Simulation summary

[DFT-r2SCAN] InAl4N2P3 [R3m], +3% biaxial strain in the (10-10) plane, other dimensions held: E_strain = 23.65 meV atom⁻¹, average in-plane stress (tensile positive) = 6.783 GPa